r²SCAN+rVV10 gives RuNiCu intermetallic in I4mm, No. 107 a resistivity times mean free path, ρλ (in the basal plane) of 5.388 10⁻¹⁶ Ω m² and a resistivity times mean free path, ρλ (along c) of 8.736 10⁻¹⁶ Ω m².
PBEsol gives the barium ruthenium arsenide BaRuAs₂ in R-3m, No. 166 a resistivity times mean free path, ρλ (in the basal plane) of 15.54 10⁻¹⁶ Ω m², a resistivity times mean free path, ρλ (along c) of 62.40 10⁻¹⁶ Ω m², a Poisson's ratio (Hill average) of 0.311, a longitudinal speed of sound in a polycrystal of 4.236 km/s, a transverse speed of sound in a polycrystal of 2.218 km/s and an elastic Debye temperature of 264.0 K.
r2SCAN predicts that LaAg2Zn in R-3m has a resistivity times mean free path, ρλ (in the basal plane) of 9.380 10⁻¹⁶ Ω m² and a resistivity times mean free path, ρλ (along c) of 22.21 10⁻¹⁶ Ω m².
PBEsol gives GaSbAs2 in R-3m (on the lattice of GaAlAs2) a resistivity times mean free path, ρλ (in the basal plane) of 9.142 10⁻¹⁶ Ω m² and a resistivity times mean free path, ρλ (along c) of 8.242 10⁻¹⁶ Ω m².
PBEsol gives CaRuRhAs2 in I-4m2 a resistivity times mean free path, ρλ (in the basal plane) of 23.38 10⁻¹⁶ Ω m², a resistivity times mean free path, ρλ (along c) of 13.42 10⁻¹⁶ Ω m², a Poisson's ratio (Hill average) of 0.286, a longitudinal speed of sound in a polycrystal of 4.772 km/s, a transverse speed of sound in a polycrystal of 2.614 km/s and an elastic Debye temperature of 333.4 K.
PBEsol gives LaIr₂Ga₂ intermetallic in I4/mmm, No. 139 a resistivity times mean free path, ρλ (in the basal plane) of 21.96 10⁻¹⁶ Ω m², a resistivity times mean free path, ρλ (along c) of 7.920 10⁻¹⁶ Ω m², a Poisson's ratio (Hill average) of 0.314, a longitudinal speed of sound in a polycrystal of 4.197 km/s, a transverse speed of sound in a polycrystal of 2.186 km/s and an elastic Debye temperature of 276.1 K.
PBEsol gives TiGaAl intermetallic in P-6m2, No. 187 (fixed ScGaAl cell) a resistivity times mean free path, ρλ (in the basal plane) of 20.31 10⁻¹⁶ Ω m² and a resistivity times mean free path, ρλ (along c) of 7.429 10⁻¹⁶ Ω m².
r2SCAN predicts that TaRh2Ga in P4/mmm (on the lattice of VRh2Ga) has a resistivity times mean free path, ρλ (in the basal plane) of 8.224 10⁻¹⁶ Ω m² and a resistivity times mean free path, ρλ (along c) of 9.689 10⁻¹⁶ Ω m².
r2SCAN predicts that CuAg intermetallic in P-6m2, No. 187 has a resistivity times mean free path, ρλ (in the basal plane) of 7.625 10⁻¹⁶ Ω m² and a resistivity times mean free path, ρλ (along c) of 8.481 10⁻¹⁶ Ω m².
GAM predicts that HfAuAl intermetallic in P-6m2, No. 187 has a resistivity times mean free path, ρλ (in the basal plane) of 17.12 10⁻¹⁶ Ω m² and a resistivity times mean free path, ρλ (along c) of 9.891 10⁻¹⁶ Ω m².
PBEsol predicts that TiNbAl intermetallic in P6₃/mmc, No. 194 has a resistivity times mean free path, ρλ (in the basal plane) of 24.36 10⁻¹⁶ Ω m², a resistivity times mean free path, ρλ (along c) of 13.20 10⁻¹⁶ Ω m², a Poisson's ratio (Hill average) of 0.267, a longitudinal speed of sound in a polycrystal of 6.710 km/s, a transverse speed of sound in a polycrystal of 3.785 km/s and an elastic Debye temperature of 494.0 K.
PBEsol gives Ti₃In intermetallic in I4/mmm, No. 139 a resistivity times mean free path, ρλ (in the basal plane) of 11.10 10⁻¹⁶ Ω m².
r2SCAN gives Zr₂ZnIn intermetallic in I4/mmm, No. 139 a resistivity times mean free path, ρλ (in the basal plane) of 10.34 10⁻¹⁶ Ω m² and a resistivity times mean free path, ρλ (along c) of 25.45 10⁻¹⁶ Ω m².
PBEsol gives YGa₂ intermetallic in P6₃/mmc, No. 194 (fixed CaGa₂ cell) a resistivity times mean free path, ρλ (in the basal plane) of 15.88 10⁻¹⁶ Ω m² and a resistivity times mean free path, ρλ (along c) of 11.88 10⁻¹⁶ Ω m².
r2SCAN predicts that Ni₂CuAl intermetallic in I-4m2, No. 119 has a resistivity times mean free path, ρλ (in the basal plane) of 11.86 10⁻¹⁶ Ω m² and a resistivity times mean free path, ρλ (along c) of 5.848 10⁻¹⁶ Ω m².
PBEsol predicts that RhPd intermetallic in P-6m2, No. 187 has a resistivity times mean free path, ρλ (in the basal plane) of 5.389 10⁻¹⁶ Ω m² and a resistivity times mean free path, ρλ (along c) of 4.041 10⁻¹⁶ Ω m².
r2SCAN gives TiIr₂Au intermetallic in P4/mmm, No. 123 a resistivity times mean free path, ρλ (in the basal plane) of 9.972 10⁻¹⁶ Ω m² and a resistivity times mean free path, ρλ (along c) of 12.70 10⁻¹⁶ Ω m².
WC predicts that IrCu intermetallic in R-3m, No. 166 has a resistivity times mean free path, ρλ (in the basal plane) of 5.035 10⁻¹⁶ Ω m² and a resistivity times mean free path, ρλ (along c) of 5.965 10⁻¹⁶ Ω m².
PBEsol predicts that SrMgPt₂Sn intermetallic in I-4m2, No. 119 has a resistivity times mean free path, ρλ (in the basal plane) of 12.23 10⁻¹⁶ Ω m², a resistivity times mean free path, ρλ (along c) of 18.78 10⁻¹⁶ Ω m², a Poisson's ratio (Hill average) of 0.369, a longitudinal speed of sound in a polycrystal of 3.656 km/s, a transverse speed of sound in a polycrystal of 1.667 km/s and an elastic Debye temperature of 200.2 K.
r2SCAN gives IrPdGeSi in P4mm, No. 99 a resistivity times mean free path, ρλ (in the basal plane) of 13.36 10⁻¹⁶ Ω m² and a resistivity times mean free path, ρλ (along c) of 10.19 10⁻¹⁶ Ω m².
optB88-vdW predicts that palladium (+0.8% axial strain in the [111] direction) has a resistivity times mean free path, ρλ (in the basal plane) of 4.271 10⁻¹⁶ Ω m², a resistivity times mean free path, ρλ (along c) of 4.656 10⁻¹⁶ Ω m², an energy relative to the unstrained cell of 0.489 meV/atom and a uniaxial stress, positive in tension of 1.305 GPa.
r2SCAN predicts that TaRu2Al in I-4m2 has a resistivity times mean free path, ρλ (in the basal plane) of 13.03 10⁻¹⁶ Ω m² and a resistivity times mean free path, ρλ (along c) of 11.11 10⁻¹⁶ Ω m².
PBEsol gives TaPd2Cu in I4/mmm a resistivity times mean free path, ρλ (in the basal plane) of 20.23 10⁻¹⁶ Ω m², a resistivity times mean free path, ρλ (along c) of 22.49 10⁻¹⁶ Ω m² and a Poisson's ratio (Hill average) of 0.340.
PBEsol predicts that Y₃AuAg₂ intermetallic in P-3m1, No. 164 has a resistivity times mean free path, ρλ (in the basal plane) of 13.20 10⁻¹⁶ Ω m², a resistivity times mean free path, ρλ (along c) of 13.81 10⁻¹⁶ Ω m², a Poisson's ratio (Hill average) of 0.328, a longitudinal speed of sound in a polycrystal of 3.908 km/s, a transverse speed of sound in a polycrystal of 1.980 km/s and an elastic Debye temperature of 233.2 K.
r2SCAN predicts that PdCuGa₂ intermetallic in P4/mmm, No. 123 has a resistivity times mean free path, ρλ (in the basal plane) of 10.57 10⁻¹⁶ Ω m² and a resistivity times mean free path, ρλ (along c) of 10.55 10⁻¹⁶ Ω m².
r2SCAN gives MgY₂Cu intermetallic in P4/mmm, No. 123 a resistivity times mean free path, ρλ (in the basal plane) of 16.11 10⁻¹⁶ Ω m² and a resistivity times mean free path, ρλ (along c) of 14.95 10⁻¹⁶ Ω m².
PBEsol gives the barium ruthenium phosphide BaRuP in P4/nmm, No. 129 a resistivity times mean free path, ρλ (in the basal plane) of 22.30 10⁻¹⁶ Ω m², a resistivity times mean free path, ρλ (along c) of 32.20 10⁻¹⁶ Ω m² and a Poisson's ratio (Hill average) of 0.256.
PBEsol gives Nb2RuAl3 in R-3m a resistivity times mean free path, ρλ (in the basal plane) of 11.05 10⁻¹⁶ Ω m², a resistivity times mean free path, ρλ (along c) of 13.35 10⁻¹⁶ Ω m², a Poisson's ratio (Hill average) of 0.279, a longitudinal speed of sound in a polycrystal of 6.709 km/s, a transverse speed of sound in a polycrystal of 3.713 km/s and an elastic Debye temperature of 496.0 K.
PBEsol predicts that alpha-titanium in P6₃/mmc, No. 194 (+2% axial strain in the [0001] direction) has a resistivity times mean free path, ρλ (in the basal plane) of 13.28 10⁻¹⁶ Ω m², a resistivity times mean free path, ρλ (along c) of 9.563 10⁻¹⁶ Ω m², an energy relative to the unstrained cell of 2.864 meV/atom and a uniaxial stress, positive in tension of 2.758 GPa.
PBEsol gives the yttrium ruthenium indium carbide YRu₂In₂C in P4/mmm, No. 123 a resistivity times mean free path, ρλ (in the basal plane) of 17.56 10⁻¹⁶ Ω m², a resistivity times mean free path, ρλ (along c) of 11.33 10⁻¹⁶ Ω m², a Poisson's ratio (Hill average) of 0.270, a longitudinal speed of sound in a polycrystal of 5.507 km/s, a transverse speed of sound in a polycrystal of 3.091 km/s and an elastic Debye temperature of 396.5 K.
PBEsol predicts that the scandium aluminum germanide ScAlGe in I4/mmm, No. 139 has a resistivity times mean free path, ρλ (in the basal plane) of 16.12 10⁻¹⁶ Ω m², a resistivity times mean free path, ρλ (along c) of 14.82 10⁻¹⁶ Ω m², a Poisson's ratio (Hill average) of 0.282, a longitudinal speed of sound in a polycrystal of 5.918 km/s, a transverse speed of sound in a polycrystal of 3.259 km/s and an elastic Debye temperature of 416.1 K.
PBEsol gives Y2CoZnC in P4/mmm a resistivity times mean free path, ρλ (in the basal plane) of 17.58 10⁻¹⁶ Ω m², a resistivity times mean free path, ρλ (along c) of 7.739 10⁻¹⁶ Ω m², a Poisson's ratio (Hill average) of 0.278, a longitudinal speed of sound in a polycrystal of 5.640 km/s, a transverse speed of sound in a polycrystal of 3.129 km/s and an elastic Debye temperature of 400.5 K.